Computed values

With DFT (PBEsol), we obtain for the band of the Mo-O stretch of O bonded to Mo (one mode per cell) at the reacting site after the step O-MoOCl3* + NH3 → O-MoOCl2(NH2)* + HCl (earlier: MoOCl4 binds at O-H and loses Cl as HCl) on α-cristobalite SiO2(101) with 4.9 single silanols per nm² (1.6 nm² cell) (remark: not checked against measurements; the product may have lower forms) a surface-normal component of the infrared intensity per cell of 0.0 km/mol.